Calculated properties

In-vacancy defect near the Al2O3–In0.5Ga0.5As(001) (cation-terminated) interface, 6.4 Å into the In0.5Ga0.5As from interface 2, the lower cation-terminated (001) face of In0.5Ga0.5As against Al2O3, at a site bonded to 4 As by TASK (remark: one site in one model; the defect moves or rebonds away from this site; the same calculation in HSE06 missed its lab check) → transition level above valence band of In0.5Ga0.5As (+1/-2) 0.25 eV